Calculated properties

Pd2Si in I4/mmm by DFT-LDA (remark: without LO-TO splitting) => maximum zone-center phonon frequency (no LO-TO splitting) 311 cm⁻¹
WMoRh2 in I4/mmm, #139 by GGA-PBEsol (remark: without LO-TO splitting) => maximum zone-center phonon frequency (no LO-TO splitting) 244 cm⁻¹